Relaxed structures from a DFT study of AlH(CH3)2 adsorbed on Al/Sc-terminated Al3Sc(111) precovered with 8.6 Cl per nm²

They can include metastable forms and reference structures, such as a clean host or a free molecule. Learned potentials proposed many of the starting structures, and made any amorphous part.

A slab (Al49C2Cl10H7Sc16), relaxed in rev-vdW-DF2 with the first 32 atoms held:
84
Lattice="11.5808 0 0 -5.7904 10.0292 0 0 0 25" pbc="T T F"
Sc 0 0 6
Al 2.895 0 6
Sc 5.79 0 6
Al 8.686 0 6
Al -1.448 2.507 6
Al 1.448 2.507 6
Al 4.343 2.507 6
Al 7.238 2.507 6
Sc -2.895 5.015 6
Al 0 5.015 6
Sc 2.895 5.015 6
Al 5.79 5.015 6
Al -4.343 7.522 6
Al -1.448 7.522 6
Al 1.448 7.522 6
Al 4.343 7.522 6
Al 1.448 0.836 8.364
Al 4.343 0.836 8.364
Al 7.238 0.836 8.364
Al 10.133 0.836 8.364
Sc 0 3.343 8.364
Al 2.895 3.343 8.364
Sc 5.79 3.343 8.364
Al 8.686 3.343 8.364
Al -1.448 5.85 8.364
Al 1.448 5.85 8.364
Al 4.343 5.85 8.364
Al 7.238 5.85 8.364
Sc -2.895 8.358 8.364
Al 0 8.358 8.364
Sc 2.895 8.358 8.364
Al 5.79 8.358 8.364
Al 4.31 4.188 10.648
Al 0.017 1.654 10.73
Al 5.805 1.654 10.746
Al 1.441 4.203 10.682
Al -2.887 6.639 10.735
Sc -0.012 6.704 10.723
Al 2.9 6.671 10.715
Al -4.389 9.205 10.737
Al 4.371 9.233 10.732
Al -1.435 9.257 10.73
Sc 2.874 1.702 10.788
Sc 8.692 1.666 10.765
Al -1.449 4.183 10.788
Al 7.252 4.204 10.763
Sc 5.78 6.674 10.781
Al 1.404 9.194 10.754
Al 4.385 2.633 12.938
Al 7.191 2.505 13.003
Al -1.389 2.565 13.035
Al 0.121 4.976 12.982
Al 1.443 7.511 13.047
Al 4.247 7.511 12.992
Al -4.308 7.598 13.009
Al -1.547 7.55 12.968
Al 2.935 9.947 13.007
Al -2.881 9.992 13.014
Al 1.369 2.57 13.141
Al 5.802 4.925 13.074
Sc 2.908 4.988 13.093
Sc 0.005 0.008 13.272
Sc 5.783 0.008 13.266
Sc -2.885 5.021 13.277
H 2.992 3.634 14.54
Cl 3.785 6.468 15.035
Cl -1.776 6.605 15.027
Cl 9.718 0.076 15.064
Cl 3.89 0.21 15.055
Cl 6.782 1.652 15.054
Cl 9.625 3.375 15.074
Cl 6.807 5.098 15.102
Cl 0.924 8.363 15.081
Cl 6.694 8.404 15.07
Cl 1.057 1.811 15.456
H 0.484 5.344 16.062
Al 2.439 3.603 16.206
H 4.883 2.944 16.752
C 1.162 4.946 16.828
C 3.925 2.943 17.291
H 1.691 5.798 17.284
H 3.749 1.917 17.648
H 0.534 4.484 17.609
H 4.037 3.592 18.175

A slab (Al49C2Cl10H7Sc16), relaxed in rev-vdW-DF2 with the first 32 atoms held:
84
Lattice="11.5808 0 0 -5.7904 10.0292 0 0 0 25" pbc="T T F"
Sc 0 0 6
Al 2.895 0 6
Sc 5.79 0 6
Al 8.686 0 6
Al -1.448 2.507 6
Al 1.448 2.507 6
Al 4.343 2.507 6
Al 7.238 2.507 6
Sc -2.895 5.015 6
Al 0 5.015 6
Sc 2.895 5.015 6
Al 5.79 5.015 6
Al -4.343 7.522 6
Al -1.448 7.522 6
Al 1.448 7.522 6
Al 4.343 7.522 6
Al 1.448 0.836 8.364
Al 4.343 0.836 8.364
Al 7.238 0.836 8.364
Al 10.133 0.836 8.364
Sc 0 3.343 8.364
Al 2.895 3.343 8.364
Sc 5.79 3.343 8.364
Al 8.686 3.343 8.364
Al -1.448 5.85 8.364
Al 1.448 5.85 8.364
Al 4.343 5.85 8.364
Al 7.238 5.85 8.364
Sc -2.895 8.358 8.364
Al 0 8.358 8.364
Sc 2.895 8.358 8.364
Al 5.79 8.358 8.364
Al 1.446 4.203 10.697
Al 4.312 4.189 10.657
Al -2.883 6.637 10.731
Al 2.897 6.638 10.666
Sc -0.004 6.705 10.729
Al -4.393 9.215 10.735
Al 4.372 9.224 10.746
Al -1.427 9.251 10.735
Al 5.802 1.645 10.754
Al 0.023 1.665 10.77
Sc 2.875 1.7 10.785
Sc 8.691 1.672 10.76
Al -1.458 4.194 10.78
Al 7.233 4.197 10.773
Sc 5.791 6.671 10.752
Al 1.421 9.181 10.774
Al 4.387 2.637 12.931
Al 4.231 7.511 12.897
Al 7.175 2.502 13.004
Al -1.394 2.585 13.014
Al 0.11 4.994 12.982
Al -1.542 7.54 12.976
Al -4.302 7.6 12.993
Al -2.876 9.979 13.007
Al 2.925 9.963 13.011
Al 5.76 4.964 13.106
Al 1.489 7.499 13.093
Al 1.426 2.617 13.195
Sc 2.915 5.022 13.15
Sc -0.007 0.013 13.278
Sc 8.67 5.019 13.275
Sc -0.006 10.016 13.274
H 2.634 3.565 14.487
Cl 6.77 1.63 15.048
Cl -1.801 6.582 15.028
Cl 6.54 8.255 15.035
Cl 3.873 0.17 15.053
Cl 9.6 3.333 15.056
Cl 6.795 5.044 15.114
Cl 0.89 8.344 15.101
Cl 3.846 10.017 15.067
Cl 0.935 1.55 15.171
Cl 3.49 6.039 15.525
Al 2.596 4.069 16.259
H 0.212 5.108 16.294
H 4.912 2.951 16.608
C 0.848 4.542 16.989
C 3.976 3.039 17.175
H 0.28 3.665 17.333
H 3.631 2.026 17.432
H 1.028 5.192 17.863
H 4.207 3.562 18.119

A slab (Al49C2Cl10H7Sc16), relaxed in rev-vdW-DF2 with the first 32 atoms held:
84
Lattice="11.5808 0 0 -5.7904 10.0292 0 0 0 25" pbc="T T F"
Sc 0 0 6
Al 2.895 0 6
Sc 5.79 0 6
Al 8.686 0 6
Al -1.448 2.507 6
Al 1.448 2.507 6
Al 4.343 2.507 6
Al 7.238 2.507 6
Sc -2.895 5.015 6
Al 0 5.015 6
Sc 2.895 5.015 6
Al 5.79 5.015 6
Al -4.343 7.522 6
Al -1.448 7.522 6
Al 1.448 7.522 6
Al 4.343 7.522 6
Al 1.448 0.836 8.364
Al 4.343 0.836 8.364
Al 7.238 0.836 8.364
Al 10.133 0.836 8.364
Sc 0 3.343 8.364
Al 2.895 3.343 8.364
Sc 5.79 3.343 8.364
Al 8.686 3.343 8.364
Al -1.448 5.85 8.364
Al 1.448 5.85 8.364
Al 4.343 5.85 8.364
Al 7.238 5.85 8.364
Sc -2.895 8.358 8.364
Al 0 8.358 8.364
Sc 2.895 8.358 8.364
Al 5.79 8.358 8.364
Al 4.31 4.188 10.648
Al 0.017 1.654 10.731
Al 5.804 1.654 10.746
Al 1.44 4.202 10.682
Al -2.888 6.639 10.736
Sc -0.013 6.704 10.723
Al 2.899 6.672 10.714
Al -4.389 9.205 10.738
Al 4.371 9.233 10.732
Al -1.435 9.257 10.73
Sc 2.873 1.702 10.788
Sc 8.693 1.666 10.764
Al -1.45 4.183 10.788
Al 7.251 4.203 10.763
Sc 5.779 6.674 10.782
Al 1.404 9.194 10.754
Al 4.386 2.633 12.936
Al 7.191 2.504 13.003
Al -1.388 2.566 13.035
Al 0.119 4.977 12.981
Al 1.442 7.511 13.047
Al 4.246 7.511 12.992
Al -4.309 7.598 13.009
Al -1.547 7.551 12.968
Al 2.934 9.947 13.007
Al -2.881 9.993 13.016
Al 1.372 2.571 13.146
Al 5.8 4.924 13.075
Sc 2.907 4.99 13.09
Sc 0.005 0.009 13.273
Sc 5.782 0.007 13.267
Sc -2.887 5.021 13.277
H 2.954 3.644 14.538
Cl 3.782 6.466 15.035
Cl -1.782 6.607 15.027
Cl 9.717 0.073 15.064
Cl 3.89 0.213 15.056
Cl 6.787 1.648 15.053
Cl 9.622 3.374 15.074
Cl 6.805 5.095 15.102
Cl 0.921 8.36 15.082
Cl 6.694 8.403 15.071
Cl 1.053 1.808 15.459
H 0.405 5.288 16.093
Al 2.418 3.615 16.206
H 4.837 2.811 16.698
C 1.13 4.941 16.84
H 1.649 5.825 17.243
C 3.919 2.971 17.28
H 0.553 4.487 17.665
H 3.674 2.022 17.781
H 4.141 3.716 18.062

A slab (Al49C2Cl10H7Sc16), relaxed in rev-vdW-DF2 with the first 32 atoms held:
84
Lattice="11.5808 0 0 -5.7904 10.0292 0 0 0 25" pbc="T T F"
Sc 0 0 6
Al 2.895 0 6
Sc 5.79 0 6
Al 8.686 0 6
Al -1.448 2.507 6
Al 1.448 2.507 6
Al 4.343 2.507 6
Al 7.238 2.507 6
Sc -2.895 5.015 6
Al 0 5.015 6
Sc 2.895 5.015 6
Al 5.79 5.015 6
Al -4.343 7.522 6
Al -1.448 7.522 6
Al 1.448 7.522 6
Al 4.343 7.522 6
Al 1.448 0.836 8.364
Al 4.343 0.836 8.364
Al 7.238 0.836 8.364
Al 10.133 0.836 8.364
Sc 0 3.343 8.364
Al 2.895 3.343 8.364
Sc 5.79 3.343 8.364
Al 8.686 3.343 8.364
Al -1.448 5.85 8.364
Al 1.448 5.85 8.364
Al 4.343 5.85 8.364
Al 7.238 5.85 8.364
Sc -2.895 8.358 8.364
Al 0 8.358 8.364
Sc 2.895 8.358 8.364
Al 5.79 8.358 8.364
Al 5.818 1.647 10.687
Al 0.029 1.653 10.747
Sc 8.698 1.688 10.723
Al -1.496 4.196 10.697
Al 7.248 4.182 10.727
Al -2.896 6.634 10.733
Al 2.918 6.641 10.744
Al -1.433 9.22 10.715
Al 1.424 9.197 10.734
Al 4.357 9.251 10.739
Sc 2.91 1.672 10.78
Al 1.471 4.208 10.771
Al 4.336 4.171 10.765
Sc -0.004 6.686 10.764
Sc 5.778 6.698 10.752
Al -4.389 9.197 10.751
Al 7.123 2.443 12.975
Al 1.391 2.52 13.008
Al -1.432 2.627 12.967
Al 5.856 4.933 12.966
Al -1.568 7.497 12.959
Al -4.335 7.56 13.024
Al 1.49 7.59 12.995
Al 4.237 7.575 12.997
Al -2.871 9.957 12.998
Al 8.666 0.029 13.054
Al 4.434 2.54 13.089
Al 0.009 4.953 13.056
Sc -0.015 10.006 13.178
Sc 11.546 0.05 13.285
Sc 2.931 5.018 13.294
Sc 8.635 4.952 13.311
H 9.122 3.272 14.493
Cl 3.979 0.098 15.032
Cl -1.801 6.573 15.025
Cl 0.981 8.512 15.035
Cl 9.644 0.31 15.114
Cl 0.987 1.691 15.076
Cl 3.87 3.369 15.119
Cl 1.051 5.116 15.082
Cl 4.019 6.626 15.054
Cl 6.722 8.409 15.068
Cl 7.045 5.005 15.538
H 6.393 1.558 15.857
Al 8.374 3.24 16.202
C 7.065 1.862 16.672
H -1.205 4.683 17.049
H 7.539 0.958 17.081
H -0.969 2.953 17.379
C -1.717 3.761 17.353
H 6.422 2.299 17.457
H -2.09 3.901 18.381

A slab (Al49C2Cl10H7Sc16), relaxed in rev-vdW-DF2 with the first 32 atoms held:
84
Lattice="11.5808 0 0 -5.7904 10.0292 0 0 0 25" pbc="T T F"
Sc 0 0 6
Al 2.895 0 6
Sc 5.79 0 6
Al 8.686 0 6
Al -1.448 2.507 6
Al 1.448 2.507 6
Al 4.343 2.507 6
Al 7.238 2.507 6
Sc -2.895 5.015 6
Al 0 5.015 6
Sc 2.895 5.015 6
Al 5.79 5.015 6
Al -4.343 7.522 6
Al -1.448 7.522 6
Al 1.448 7.522 6
Al 4.343 7.522 6
Al 1.448 0.836 8.364
Al 4.343 0.836 8.364
Al 7.238 0.836 8.364
Al 10.133 0.836 8.364
Sc 0 3.343 8.364
Al 2.895 3.343 8.364
Sc 5.79 3.343 8.364
Al 8.686 3.343 8.364
Al -1.448 5.85 8.364
Al 1.448 5.85 8.364
Al 4.343 5.85 8.364
Al 7.238 5.85 8.364
Sc -2.895 8.358 8.364
Al 0 8.358 8.364
Sc 2.895 8.358 8.364
Al 5.79 8.358 8.364
Al 0.04 1.634 10.737
Al 5.812 1.654 10.691
Sc 8.696 1.68 10.726
Al -1.49 4.184 10.715
Al 1.474 4.205 10.741
Al 4.335 4.18 10.735
Al 7.242 4.18 10.748
Al -2.888 6.646 10.736
Al 2.916 6.646 10.722
Al -4.388 9.195 10.737
Al -1.437 9.226 10.709
Al 1.414 9.204 10.727
Sc 2.917 1.681 10.794
Sc -0.007 6.69 10.757
Sc 5.787 6.692 10.767
Al 4.351 9.24 10.75
Al 8.657 0.022 13.05
Al 7.132 2.447 12.985
Al 1.401 2.511 13.027
Al -1.393 2.584 12.973
Al 0.032 4.948 12.989
Al 5.84 4.957 13.028
Al -1.556 7.511 12.987
Al 4.234 7.549 12.976
Al -4.317 7.572 13.014
Al 1.476 7.605 12.976
Al -2.869 9.945 12.996
Al 4.424 2.593 13.106
Sc 5.761 0.005 13.172
Sc 2.903 5.018 13.232
Sc 8.669 4.989 13.248
Sc 11.562 0.015 13.289
H 4.061 3.281 14.733
Cl 3.958 0.273 15.036
Cl 9.346 3.248 15.015
Cl 3.83 6.621 15.03
Cl 0.842 8.454 15.018
Cl 9.637 0.029 15.097
Cl 0.993 1.665 15.099
Cl 1.05 5.006 15.051
Cl -1.944 6.565 15.052
Cl 6.702 8.354 15.074
Cl 6.518 4.962 15.399
H 6.846 1.452 15.899
Al 5.033 3.326 16.262
C 6.272 1.884 16.732
H 5.759 1.061 17.253
H 3.337 5.047 17.274
H 7.01 2.316 17.431
C 3.78 4.084 17.556
H 2.955 3.369 17.715
H 4.293 4.215 18.523

A slab (Al49C2Cl10H7Sc16), relaxed in rev-vdW-DF2 with the first 32 atoms held:
84
Lattice="11.5808 0 0 -5.7904 10.0292 0 0 0 25" pbc="T T F"
Sc 0 0 6
Al 2.895 0 6
Sc 5.79 0 6
Al 8.686 0 6
Al -1.448 2.507 6
Al 1.448 2.507 6
Al 4.343 2.507 6
Al 7.238 2.507 6
Sc -2.895 5.015 6
Al 0 5.015 6
Sc 2.895 5.015 6
Al 5.79 5.015 6
Al -4.343 7.522 6
Al -1.448 7.522 6
Al 1.448 7.522 6
Al 4.343 7.522 6
Al 1.448 0.836 8.364
Al 4.343 0.836 8.364
Al 7.238 0.836 8.364
Al 10.133 0.836 8.364
Sc 0 3.343 8.364
Al 2.895 3.343 8.364
Sc 5.79 3.343 8.364
Al 8.686 3.343 8.364
Al -1.448 5.85 8.364
Al 1.448 5.85 8.364
Al 4.343 5.85 8.364
Al 7.238 5.85 8.364
Sc -2.895 8.358 8.364
Al 0 8.358 8.364
Sc 2.895 8.358 8.364
Al 5.79 8.358 8.364
Sc 8.674 1.654 10.715
Al -1.449 4.175 10.716
Al 1.453 4.21 10.697
Al 4.308 4.177 10.712
Al 7.257 4.193 10.718
Al -2.884 6.65 10.673
Sc -0.02 6.681 10.746
Al 2.897 6.659 10.748
Al -1.436 9.244 10.739
Al 1.389 9.174 10.744
Al 4.375 9.235 10.731
Al 5.81 1.641 10.755
Al -0.011 1.685 10.79
Sc 2.873 1.697 10.807
Sc 5.795 6.685 10.763
Al -4.389 9.218 10.761
Al -1.566 7.529 12.947
Al 7.262 2.514 13.042
Al -1.487 2.632 12.986
Al 4.403 2.579 13.008
Al 5.851 4.936 12.979
Al 4.263 7.53 12.985
Al -4.29 7.605 13.023
Al 2.913 9.934 12.974
Al -2.873 9.994 13.043
Al 1.318 2.603 13.128
Sc -2.9 5.025 13.116
Al 0.037 4.977 13.114
Al 1.432 7.508 13.05
Sc 2.903 5.011 13.199
Sc -0.02 0.044 13.287
Sc 0.003 10.013 13.286
Cl -1.392 6.052 14.923
Cl 9.642 0.243 15.021
Cl 3.709 3.368 15.037
Cl 6.953 5.067 15.011
Cl 3.811 6.579 15.02
Cl 6.721 1.674 15.071
Cl 0.949 8.347 15.099
Cl 6.606 8.356 15.06
Cl -1.915 9.949 15.096
Cl 0.975 1.648 15.201
H 9.524 3.257 15.903
H 1.18 4.968 15.993
C 9.724 3.163 16.985
C 1.167 4.681 17.06
H 9.166 2.284 17.34
Al 0.072 3.071 17.386
H 2.213 4.569 17.383
H -2.303 4.056 17.458
H 0.744 5.547 17.599
H 0.635 1.904 18.324

A slab (Al48Cl10Sc16), relaxed in rev-vdW-DF2 with the first 32 atoms held:
74
Lattice="11.5808 0 0 -5.7904 10.0292 0 0 0 25" pbc="T T F"
Sc 0 0 6
Al 2.895 0 6
Sc 5.79 0 6
Al 8.686 0 6
Al -1.448 2.507 6
Al 1.448 2.507 6
Al 4.343 2.507 6
Al 7.238 2.507 6
Sc -2.895 5.015 6
Al 0 5.015 6
Sc 2.895 5.015 6
Al 5.79 5.015 6
Al -4.343 7.522 6
Al -1.448 7.522 6
Al 1.448 7.522 6
Al 4.343 7.522 6
Al 1.448 0.836 8.364
Al 4.343 0.836 8.364
Al 7.238 0.836 8.364
Al 10.133 0.836 8.364
Sc 0 3.343 8.364
Al 2.895 3.343 8.364
Sc 5.79 3.343 8.364
Al 8.686 3.343 8.364
Al -1.448 5.85 8.364
Al 1.448 5.85 8.364
Al 4.343 5.85 8.364
Al 7.238 5.85 8.364
Sc -2.895 8.358 8.364
Al 0 8.358 8.364
Sc 2.895 8.358 8.364
Al 5.79 8.358 8.364
Sc 2.879 1.677 10.745
Al 1.456 4.208 10.665
Al 4.316 4.167 10.658
Al -2.893 6.637 10.736
Sc -0.009 6.699 10.722
Al 2.903 6.687 10.701
Al -4.403 9.2 10.742
Al -1.427 9.246 10.725
Al 4.376 9.237 10.746
Al 0.034 1.676 10.783
Al 5.786 1.668 10.775
Sc 8.691 1.669 10.771
Al -1.458 4.19 10.778
Al 7.248 4.201 10.76
Sc 5.775 6.665 10.781
Al 1.404 9.2 10.756
Al 7.175 2.498 13.01
Al -1.392 2.584 13.022
Al 4.309 2.643 12.997
Al 0.13 4.968 12.985
Sc 2.912 5.04 13.033
Al -1.546 7.535 12.97
Al 1.433 7.522 13.039
Al 4.261 7.521 12.996
Al -4.322 7.591 13.018
Al 2.935 9.944 13.014
Al -2.87 9.967 12.991
Al 5.782 4.899 13.078
Al 1.476 2.612 13.155
Sc 0.025 0.04 13.305
Sc 8.686 5.008 13.27
Sc -0.01 10.028 13.268
Cl 3.884 0.177 15.041
Cl 3.72 6.357 15.012
Cl -1.724 6.543 15.012
Cl 9.669 0.015 15.072
Cl 6.747 1.653 15.054
Cl 9.61 3.332 15.066
Cl 6.811 5.084 15.091
Cl 6.667 8.34 15.078
Cl 0.916 8.354 15.079
Cl 1.002 1.673 15.156
